Nb3B4 (Immm) by r2SCAN + Boltzmann transport (remark: this method missed its lab check) → ρ_ph along the a axis at 373 K 10.9 μΩ cm, b-axis phonon-limited resistivity at 373 K 14.3 μΩ cm, phonon-limited electrical resistivity along c at 373 K 15.6 μΩ cm, direction-averaged phonon-limited resistivity at 373 K 13.3 μΩ cm